Task: estimate the r2SCAN molecular dynamics result for the recoil ejection of Ga(NH2) from the surface of GaN(10-10) terminated by one NH2 per surface Ga atom and one H per surface N atom (single 12.65 eV recoil event, entire Ga(NH2) fragment knocked perpendicularly away from the surface, initially held by 3 Ga–N bonds with its Ga atom 2.47 Å lower than the highest atom, lateral cell area 0.99 nm², 0 K) (remark: may be off, as the trajectory didn't conserve energy well).
Answer: m(Ga(NH2)) within the atomic spheres at t = 10.3 fs 0.00 μB, m(Ga(NH2)) within the atomic spheres at t = 20.8 fs 0.00 μB, m(Ga(NH2)) within the atomic spheres at t = 32.8 fs 0.00 μB, m(Ga(NH2)) within the atomic spheres at t = 47.8 fs 0.00 μB, m(Ga(NH2)) within the atomic spheres at t = 68.8 fs 0.06 μB and m(Ga(NH2)) within the atomic spheres at t = 97.3 fs 0.43 μB